Calculations on the (001) surface of ZnSrCl<sub>4</sub> in I4<sub>1</sub>/a, #88 (film 14.3 angstroms in thickness) with HSE yield an ionization potential of 8.6 eV. Calculations on the (11-20) surface of Zn<sub>2</sub>HgS<sub>2</sub>Se in P3m1, #156 (film 6.0 angstroms in thickness) with LDA yield an ionization potential of 6.0 eV. With r²SCAN, we obtain for a (100) film of BeCN<sub>2</sub> (thickness ≈ 9 Å, indices referred to the ordered cell, Ge substituted for the outermost C) an ionization potential of 5.0 eV. Calculations on a (11-20) film of CrFrSe<sub>2</sub> (slab thickness of about 8 Å, surface indexed in the ordered cell) with HISS yield an ionization potential of 4.0 eV.